Computed values

crystal, symmetry, system, method, remark, result
diamond cubic Si, "Fd-3m, no. 227", "interstitial rhenium atom, charge 0, spin 1/2, about D2 symmetry, nucleus: Re with 10 Si at 2.45 to 2.73 Å, part of the defect and with the most spin", HSE06, sensitive to the k-mesh, N↑ − N↓ in the atom's Voronoi cell 0.334 electrons; spin-up minus spin-down s occupation in the atom's PAW sphere 0.004 electrons; net p-electron spin within the atom's projector augmented-wave sphere 0.003 electrons; d contribution to the site's PAW-sphere spin magnetisation 0.319 electrons
monoclinic HfO2, -, "defect pair of nitrogen replacing oxygen and silicon replacing hafnium, charge 0, spin 1/2, on the O site with 4 Hf at a mean 2.20 Å, about C1 symmetry, nucleus: Hf with 6 O at 2.03 to 2.23 Å and 1 N at 2.44 Å, 2.44 Å from the atom with the most spin", HSE06, this charge is never the stable one, N↑ − N↓ in the atom's Voronoi cell 0.004 electrons; net p-electron spin within the atom's projector augmented-wave sphere 0.001 electrons
4H-CSi, -, "interstitial iron atom, 4H polytype, charge +1, spin 3/2, about C3v symmetry, nucleus: Si with 4 C at 1.81 to 2.01 Å and 1 Fe at 2.15 Å, 2.15 Å from the atom with the most spin, mean of 3 alike", PBEsol on HSE06 geometries, -, N↑ − N↓ in the atom's Voronoi cell 0.024 electrons
α-quartz O2Si, "P3221, no. 154", "defect pair of carbon replacing silicon and an interstitial copper atom, charge 0, spin 1/2, about C2 symmetry, nucleus: Si with 4 O at 1.58 to 1.63 Å, 3.09 Å from the atom with the most spin, mean of 2 alike", PBEsol on HSE06 geometries, -, N↑ − N↓ in the atom's Voronoi cell 0.004 electrons
HfO4Si, "I41/amd, no. 141", "hafnium monovacancy, charge -1, spin 1/2, about C1 symmetry, nucleus: Hf with 8 O at 1.97 to 2.36 Å, 2.36 Å from the atom with the most spin", HSE06, this charge is never the stable one, N↑ − N↓ in the atom's Voronoi cell -0.008 electrons; net p-electron spin within the atom's projector augmented-wave sphere -0.001 electrons; d contribution to the site's PAW-sphere spin magnetisation -0.008 electrons
sinoite (N2OSi2), -, "defect pair of fluorine replacing oxygen and a nitrogen monovacancy, charge +1, spin 1/2, about C1 symmetry, nucleus: Si with 1 O at 1.60 Å and 2 N at 1.70 to 1.73 Å, 3.2 Å from the atom with the most spin", PBEsol on HSE06 geometries, this charge is never the stable one, N↑ − N↓ in the atom's Voronoi cell 0.223 electrons
ordered Hf0.5Zr0.5O2, "Pc, no. 7", "oxygen monovacancy, polar orthorhombic phase, Hf and Zr in alternate (001) planes, charge -1, spin 1/2, on the O site with 2 Hf and 2 Zr at a mean 2.19 Å, about C1 symmetry, nucleus: Zr with 6 O at 2.10 to 2.26 Å, 3.33 Å from the atom with the most spin", HSE06, -, N↑ − N↓ in the atom's Voronoi cell 0.198 electrons; spin-up minus spin-down s occupation in the atom's PAW sphere 0.012 electrons; net p-electron spin within the atom's projector augmented-wave sphere 0.001 electrons; d contribution to the site's PAW-sphere spin magnetisation 0.116 electrons; Nf↑ − Nf↓ in the atom's PAW sphere 0.001 electrons
zinc-blende Si0.5Ge0.5, -, "defect pair of a silicon monovacancy and an interstitial hydrogen atom, an ordered alloy, charge -1, spin 1, about C3v symmetry, nucleus: Ge with 3 Si at 2.40 to 2.43 Å and 1 H at 2.74 Å, with the most spin, mean of 3 alike", HSE06, -, N↑ − N↓ in the atom's Voronoi cell 0.300 electrons; spin-up minus spin-down s occupation in the atom's PAW sphere 0.058 electrons; net p-electron spin within the atom's projector augmented-wave sphere 0.134 electrons; d contribution to the site's PAW-sphere spin magnetisation 0.001 electrons
wurtzite OZn, "P63mc, no. 186", "ruthenium replacing zinc, charge +1, spin 5/2, about C3v symmetry, nucleus: Ru with 4 O at 2.04 to 2.05 Å, part of the defect and with the most spin", DD-PBE0 on HSE06 geometries, -, N↑ − N↓ in the atom's Voronoi cell 3.770 electrons
β-N4Si3, -, "defect pair of aluminum replacing silicon and a nitrogen monovacancy, charge -1, spin 1/2, on the N site with 3 Si at a mean 1.73 Å, about Cs symmetry, nucleus: Si with 3 N at 1.76 to 1.78 Å, with the most spin", DD-PBE0 on HSE06 geometries, -, N↑ − N↓ in the atom's Voronoi cell 0.302 electrons
tetragonal rutile O2Sn, -, "titanium replacing tin, charge +1, spin 1/2, about C2v symmetry, nucleus: Sn with 6 O at 2.06 to 2.09 Å, 3.73 Å from the atom with the most spin, mean of 2 alike", HSE06, -, N↑ − N↓ in the atom's Voronoi cell 0.000 electrons
hexagonal La2O3, -, "oxygen divacancy, charge -3, spin 3/2, on the O site with 4 La at a mean 2.39 Å and the O site with 4 La at a mean 2.39 Å, about C2h symmetry, nucleus: La with 6 O at 2.37 to 2.84 Å, 3.72 Å from the atom with the most spin, mean of 4 alike", PBEsol on HSE06 geometries, the ground state is unsure, N↑ − N↓ in the atom's Voronoi cell 0.177 electrons